DFT results

According to PBEsol, In₂SbBi (space group #122) has an elastic constant C44 of 22.97 GPa, a Poisson's ratio (Hill average) of 0.306, a longitudinal speed of sound in a polycrystal of 3.109 km/s, a transverse speed of sound in a polycrystal of 1.644 km/s and an elastic Debye temperature of 165.3 K.
At the BEEF-vdW level, KTlTe2 (space group I4/mcm) shows an elastic constant C44 of 6.43 GPa, a Poisson's ratio (Hill average) of 0.272, a longitudinal speed of sound in a polycrystal of 2.226 km/s, a transverse speed of sound in a polycrystal of 1.245 km/s and an elastic Debye temperature of 123.1 K.
According to PET-OMat-S (machine-learned potential), Hg₃Zn₂Se₂Te₃ (space group #160) has an elastic constant C44 of 14.24 GPa, a Poisson's ratio (Hill average) of 0.321, a longitudinal speed of sound in a polycrystal of 2.993 km/s, a transverse speed of sound in a polycrystal of 1.535 km/s and an elastic Debye temperature of 162.1 K.
According to PET-MAD-S 1.6 (machine-learned potential), Li2BaSbP (space group I4mm) has an elastic constant C44 of 38.44 GPa, a Poisson's ratio (Hill average) of 0.159, a longitudinal speed of sound in a polycrystal of 4.409 km/s, a transverse speed of sound in a polycrystal of 2.807 km/s and an elastic Debye temperature of 321.1 K.
According to PET-OMAD-S (machine-learned potential), BaSrPBr (space group #160) has an elastic constant C44 of 10.41 GPa, a Poisson's ratio (Hill average) of 0.294, a longitudinal speed of sound in a polycrystal of 3.353 km/s, a transverse speed of sound in a polycrystal of 1.812 km/s and an elastic Debye temperature of 186.9 K.
At the PET-OMAD-S (machine-learned potential) level, PbGe₁₂Si₃ (space group #156) shows an elastic constant C44 of 29.88 GPa, a Poisson's ratio (Hill average) of 0.268, a longitudinal speed of sound in a polycrystal of 4.590 km/s, a transverse speed of sound in a polycrystal of 2.585 km/s and an elastic Debye temperature of 300.5 K.
At the PET-OMat-S (machine-learned potential) level, Ti4CuZn (space group P4/mmm) shows an elastic constant C44 of 86.61 GPa, a Poisson's ratio (Hill average) of 0.312, a longitudinal speed of sound in a polycrystal of 5.519 km/s, a transverse speed of sound in a polycrystal of 2.885 km/s and an elastic Debye temperature of 382.4 K.
At the LDA level, YRhTe (space group #216) shows an elastic constant C44 of 49.57 GPa, a Poisson's ratio (Hill average) of 0.307, a longitudinal speed of sound in a polycrystal of 4.801 km/s, a transverse speed of sound in a polycrystal of 2.534 km/s and an elastic Debye temperature of 302.4 K.